Computed values

| Formula | Symmetry | System | Theory | Remark | Result |
|---|---|---|---|---|---|
| wurtzite GaN | P63mc | K on Ga's site, net spin 1 μB at charge -1 and 0 μB at charge -2 | HSE06 | from an extrapolated curve; such barriers missed their lab check, and real ones can be far lower | classical activation energy for hole capture at charge -2, from the CC diagram 0.59 eV |
| one Hf atom on unsupported 1H-MoS₂ monolayer with three S columns removed around a single ring | - | - | RPBE on r2SCAN+rVV10 geometries | the same calculation in r2SCAN+rVV10 missed its lab check | binding energy at the global-minimum site with respect to the free atom, positive if bound 6.75 eV; transition-state energy for penetration relative to the free atom -3.79 eV; energy at the most stable site relative to an adatom on the pristine sheet -4.81 eV; ΔETS for passing through the sheet (ref. adatom on pristine sheet) -1.86 eV |
| Ge(110) with H termination away from the reaction site | - | reaction Cl* + H* → HCl(g) (recombinative desorption) at two bonded surface atoms (Ge-Cl and Sn-H), surface supercell of 1.36 nm² | r2SCAN+rVV10 | - | d(Cl–H) at the TS (bond formed) 1.57 Å; TS bond length of the Sn–H bond that is cleaved 2.06 Å; TS bond length of the Ge–Cl bond that is cleaved 2.49 Å; lower bound on ν_imag at the transition state 729 cm-1 |
| Ni on Pt's site in free-standing monolayer 1T-PtS2 | - | - | r2SCAN+rVV10 | - | most stable charge state for EF at midgap 0.00 e |